First-principles data

| crystal | space group | method | remark | formation energy from the elements [eV/atom] | experiment |
|---|---|---|---|---|---|
| O6PtSeSr | P312 | DFT (PBEsol) | - | -1.33 | - |
| sodium bismuth double tungstate (NaBiW2O8) | I-4 | SCAN | doubtful: it includes the strain energy of another functional's geometry | -2.13 | - |
| Ca3O7Ti2 | I4/mmm | HSE06 hybrid DFT | - | -3.24 | Ca3O7Ti2 (Cmc21): formation enthalpy -3950.5 kJ/mol (298 K) |
| CuGaHg2S3Se | P1 | HSE06 hybrid DFT | doubtful: it includes the strain energy of another functional's geometry | -0.46 | - |
| BrCs2Hg | Cmcm | DFT-LDA | doubtful: it includes the strain energy of another functional's geometry | -1.09 | - |
| Si4Ti3 | I4/mmm | HSE06 hybrid DFT | - | -0.36 | - |
| B11 AuTi | - | RPA@r²SCAN | - | -0.45 | - |
| dimanganese boride (Mn2B) | I4/mcm | BLYP | - | -0.31 | formation enthalpy -91.6 kJ/mol (tetragonal, 298 K) |
| PdPtSb | F-43m | HSE06 hybrid DFT | - | -0.39 | - |
| MnIn | P6/mmm | SCAN+rVV10 | - | 0.03 | - |
| AuCsS2 | P4/mbm | r²SCAN+D3(BJ) | doubtful: it includes the strain energy of another functional's geometry | -0.75 | - |
| Mg4PbPt2SnSr2 | Amm2 | r2SCAN meta-GGA | - | -0.64 | - |
| Al7As4Sb3 | R3m | DFT-LDA | doubtful: it includes the strain energy of another functional's geometry | -0.31 | - |
| ordered LaHf0.5Zr0.5NO2 | C2 | vdW-DF-cx | - | -3.10 | - |
| ordered ZnGe0.5Si0.5N2 | I-4 | RPA@r²SCAN | - | -0.62 | - |
| GaAl2Sb3 | Pmn21 | DFT (PBEsol) | - | -0.12 | - |
| As3Ga5In2N4 | Cm | HSE06 hybrid DFT | - | -0.13 | - |
| Ca2Rh2Zn | Immm | OFR2 | - | -0.42 | - |
| AsIn5N2PSb | Cm | r2SCAN meta-GGA | - | -0.05 | - |
| AlPdPt2 | Fmmm | vdW-DF3-opt1 | doubtful: it includes the strain energy of another functional's geometry | -0.69 | - |
| ordered Cd0.6Hg0.4S | R3m | DFT-LDA | doubtful: it includes the strain energy of another functional's geometry | -0.49 | - |
| Cu3In2RhO6 | C2/m | WC | doubtful: it includes the strain energy of another functional's geometry | -1.04 | - |
| B4TaW3 | Pmm2 | HSE06 hybrid DFT | doubtful: it includes the strain energy of another functional's geometry | -0.52 | - |
| TaMo3Se7Te | P3m1 | optB88-vdW | - | -0.63 | - |